Task: estimate the a collision-limit estimate on ωB97M(2)//PBE0-D3(BJ) with Lindemann falloff result for the gas-phase reaction AlH(CH3)Cl → AlHCl + CH3 (remark: not checked against measurements).
Answer: lg(k_upper / s⁻¹) at 300 °C, 100 Pa of N2 -15.0

Q: What does ωB97M-V//r2SCAN+rVV10 give for the reaction Al* + 3 F* + 2 SiI4(g) → Al vacancy + AlFI2(g) + 2 SiFI3(g) at a top Al atom (originally bonded to 4 F and 2 O) on amorphous AlOF (in a rebuilt form of the surface, 1.39 nm² cell) (remark: r2SCAN+rVV10 missed its lab check on which materials etch; one site of one small amorphous model)?
A: The overall reaction energy per atom removed is 4.90 eV.

Task: estimate the r2SCAN ΔSCF on r2SCAN+rVV10 geometries result for a C atom (bonded to 3 H and C; 2.9 Å above the adsorbate-free surface's top heavy atom) of intact adsorbed AlEt3 on clean α-Al2O3(0001) (adsorbed at a surface density of 0.73 × 10¹⁴ per cm²) (remark: its lab check passed, but had no case like this; at best metastable, as a reacted form is lower).
Answer: binding energy Eb of the carbon 1s level with respect to the vacuum level of the surface without adsorbates (calibrated to one measured line) 289.71 eV

Q: What does r²SCAN give for Bi_{Si} in β-silicon nitride [P6_3/m] (spin-polarized, total moment 1 μB at charge state 0 and 0 μB at charge state -1, not the lowest-energy structure but a metastable one at charge state 0) (remark: it has rearranged away from the named sites; one charge is never the lowest (negative U); this method missed its lab check)?
A: The acceptor level (-1/0) above Ev is 1.18 eV and the acceptor level (-1/0) below Ec is 3.81 eV.